Computed values

Crystal, Symmetry, System, Method, Relative volume change [%]
ZrHf2N2, R3m, at 10 GPa, r²SCAN, -4.121
CdPbSTe, R3m, at 1.5 GPa, HSE, -2.536
Pd4Sr2As3, I-4m2, at 2 GPa, r²SCAN, -2.034
Ge2S3H2, R-3, at 4.5 GPa, HSE06+D3, -20.65
CS2, P42/mnm, at 0.5 GPa, r2SCAN+rVV10, -6.247
MoHf3N3, R3m, at 3 GPa, r²SCAN, -1.327
Ga2Al4IrCe, P4/mmm, at 6 GPa, r²SCAN, -4.952
Al5In2P3As4, R3m, at 1 GPa, r²SCAN, -1.280